* Tl₂ZrBr₆ [R3̄]: TASK hole conductivity effective mass (directional harmonic mean) 1.690 m₀
* ordered PbSnMg₀.₅Cd₀.₅Se₃ [C2]: mBEEF hole conductivity effective mass (directional harmonic mean) 0.247 m₀
* La₅YC₃Se₃ [Cm]: r2SCAN+SOC (remark: doubtful) hole conductivity effective mass (directional harmonic mean) 0.936 m₀
* InTaO₃ [C2/m]: PBEsol (remark: doubtful) hole conductivity effective mass (directional harmonic mean) 1.652 m₀
* Zr₂Pt₃Se₁₀ [C2/m], sheet, 1L: LDA hole conductivity effective mass (directional harmonic mean) 0.228 m₀
* ordered Na₀.₅Li₀.₅BeP [P3̄m1]: MS1 hole conductivity effective mass (directional harmonic mean) 0.474 m₀
* MgPSe3 [R-3]: r2SCAN+D3(BJ) (remark: doubtful: differences from other cells or methods may come from unequal k-meshes, smearings or other settings) hole conductivity effective mass (directional harmonic mean) 0.858 m₀
* RbCa₂Cl₅ [Immm]: PBEsol (remark: doubtful) hole conductivity effective mass (directional harmonic mean) 2.181 m₀